Simulation summary

Q: What does r2SCAN+rVV10 give for rhombohedral Bi₄Sb₃Cl₂₁ [R3]?
A: The bulk modulus is 14 GPa.